Calculated properties

ωB97X-D3(BJ) gives gaseous TeHBr⁺ (doublet, cation of: bromohydridotellurium) a Hirshfeld charge on the Te atom of 0.72 e, a Hirshfeld charge on the H atom of 0.08 e, a Hirshfeld charge on the Br atom of 0.19 e, a Hirshfeld spin population on the Te atom of 0.79, a Hirshfeld spin population on the H atom of 0.01 and a Hirshfeld spin population on the Br atom of 0.20.